{"compound": "Al6La2Pt", "space_group": "P-3m1, no. 164", "method": "r²SCAN", "real relative permittivity (n² − k²) at 633 nm": -3.4, "imaginary part of the relative permittivity at 633 nm": 24}
{"compound": "Sr3Au4In", "space_group": "Immm", "method": "r²SCAN", "real relative permittivity (n² − k²) at 633 nm": -5.5, "imaginary part of the relative permittivity at 633 nm": 7.4}
{"compound": "La3Sc3Se8Y", "space_group": "R-3m, no. 166", "method": "r²SCAN+rVV10", "real relative permittivity (n² − k²) at 633 nm": 0.95, "imaginary part of the relative permittivity at 633 nm": 2.1}
{"compound": "Ga6Yb", "space_group": "P4/nbm, no. 125", "method": "r²SCAN", "real relative permittivity (n² − k²) at 633 nm": 3.8, "imaginary part of the relative permittivity at 633 nm": 35}
{"compound": "hexagonal CoNiP", "space_group": "P-62m, no. 189", "method": "r²SCAN", "real relative permittivity (n² − k²) at 633 nm": 6.7, "imaginary part of the relative permittivity at 633 nm": 21}
{"compound": "La2OPt2Sc2", "space_group": "I4/mmm, no. 139", "method": "r²SCAN", "real relative permittivity (n² − k²) at 633 nm": 0.04, "imaginary part of the relative permittivity at 633 nm": 15}
{"compound": "NS2Se3Y6", "space_group": "C2/m, no. 12", "method": "r²SCAN", "real relative permittivity (n² − k²) at 633 nm": -4.3, "imaginary part of the relative permittivity at 633 nm": 7.7}
{"compound": "La3SnTe2", "space_group": "Immm, no. 71", "method": "r²SCAN+rVV10", "real relative permittivity (n² − k²) at 633 nm": 6.2, "imaginary part of the relative permittivity at 633 nm": 9.6}
{"compound": "Tm3Cu4Sn4", "space_group": "C2/m", "method": "r²SCAN", "real relative permittivity (n² − k²) at 633 nm": 7.1, "imaginary part of the relative permittivity at 633 nm": 19}
{"compound": "Cu3Ga4IrSr2", "space_group": "P-4m2, no. 115", "method": "r²SCAN", "real relative permittivity (n² − k²) at 633 nm": -13, "imaginary part of the relative permittivity at 633 nm": 13}
{"compound": "Y4Sb2PSe", "space_group": "P2/m", "method": "r²SCAN+rVV10", "real relative permittivity (n² − k²) at 633 nm": 8.0, "imaginary part of the relative permittivity at 633 nm": 8.2}
{"compound": "Bi5Sr2Zn", "space_group": "I4mm, no. 107", "method": "r²SCAN+rVV10", "real relative permittivity (n² − k²) at 633 nm": -16, "imaginary part of the relative permittivity at 633 nm": 14}
{"compound": "Sc4Ir3Al", "space_group": "P4/mmm", "method": "r²SCAN", "real relative permittivity (n² − k²) at 633 nm": -5.1, "imaginary part of the relative permittivity at 633 nm": 13}
{"compound": "Ni2RhRu", "space_group": "I-4m2, no. 119", "method": "r²SCAN", "real relative permittivity (n² − k²) at 633 nm": -33, "imaginary part of the relative permittivity at 633 nm": 45}
{"compound": "Au5Bi4Cu", "space_group": "I4, no. 79", "method": "r²SCAN", "real relative permittivity (n² − k²) at 633 nm": -19, "imaginary part of the relative permittivity at 633 nm": 21}
{"compound": "CaMg14Hf", "space_group": "P-6m2", "method": "r²SCAN", "real relative permittivity (n² − k²) at 633 nm": -22, "imaginary part of the relative permittivity at 633 nm": 18}
{"compound": "Ta2WFe", "space_group": "P4/mmm", "method": "r²SCAN", "real relative permittivity (n² − k²) at 633 nm": 6.6, "imaginary part of the relative permittivity at 633 nm": 26}
{"compound": "La6P3S2Sb", "space_group": "C2/m, no. 12", "method": "r²SCAN+rVV10", "real relative permittivity (n² − k²) at 633 nm": 7.0, "imaginary part of the relative permittivity at 633 nm": 4.2}
{"compound": "Pd2RhY6", "space_group": "Immm, no. 71", "method": "r²SCAN", "real relative permittivity (n² − k²) at 633 nm": -1.7, "imaginary part of the relative permittivity at 633 nm": 21}
{"compound": "C2NbTa2", "space_group": "C2/c, no. 15", "method": "r²SCAN", "real relative permittivity (n² − k²) at 633 nm": 5.4, "imaginary part of the relative permittivity at 633 nm": 22}
{"compound": "Sc6Mg2CS", "space_group": "Fm-3m", "method": "r²SCAN", "real relative permittivity (n² − k²) at 633 nm": 3.6, "imaginary part of the relative permittivity at 633 nm": 21}
{"compound": "Au6YZn6", "space_group": "P6/mmm, no. 191", "method": "r²SCAN", "real relative permittivity (n² − k²) at 633 nm": -17, "imaginary part of the relative permittivity at 633 nm": 21}
{"compound": "Cu2In3La3Rh", "space_group": "P-62m, no. 189", "method": "r²SCAN", "real relative permittivity (n² − k²) at 633 nm": 0.23, "imaginary part of the relative permittivity at 633 nm": 22}
{"compound": "Ba2Sn2S5", "space_group": "C2/m", "method": "r²SCAN+rVV10", "real relative permittivity (n² − k²) at 633 nm": 1.6, "imaginary part of the relative permittivity at 633 nm": 6.2}